Simulation summary

compound & space group & system & functional & remark & result \\
\hline
BeCd$_{4}$Zn$_{3}$Te$_{8}$ & Pm & - & LDA & - & mean electron mass 0.09 m_e \\
Mo$_{3}$CrN$_{4}$ & P2/m & biaxial ε$_{∥}$ = +3%, (001) plane & PBEsol & doubtful & volume 9.8 Å³/atom \\